Simulation summary

compound & space group & case & theory & remark & result \\
\hline
α-Al$_2$O$_3$ & - & fluorine-zinc pair (F$_{\mathrm{O}}$–Zn$_{\mathrm{Al}}$), charge +1, spin 1/2, about C1 symmetry, nucleus: O with 4 Al at 1.87 to 2.03 Å, 2.51 Å from the atom with the most spin & HSE06 & - & isotropic ¹⁷O hyperfine coupling a -15.2 MHz; axial ¹⁷O hyperfine coupling b (A∥ = a + 2b) -20.4 MHz; quadrupole coupling eQVzz/h of ¹⁷O -1.02 MHz; field-gradient asymmetry η 0.72; net spin on the atom (in its Voronoi cell) 0.117 electrons; net s spin on the atom (in its PAW sphere) 0.003 electrons \\
o-HfO$_2$ & Pca2$_1$ & magnesium-hydrogen pair (Mg$_{\mathrm{Hf}}$–H$_{\mathrm{i}}$), charge 0, spin 1/2, about C1 symmetry, nucleus: O with 3 Hf at 2.05 to 2.15 Å, 2.76 Å from the atom with the most spin & PBEsol on HSE06 geometries & this charge is never the stable one; the electron may be partly the host's own & isotropic ¹⁷O hyperfine coupling a -4.05 MHz; axial ¹⁷O hyperfine coupling b (A∥ = a + 2b) -4.95 MHz; quadrupole coupling eQVzz/h of ¹⁷O 2.00 MHz; net spin on the atom (in its Voronoi cell) 0.029 electrons \\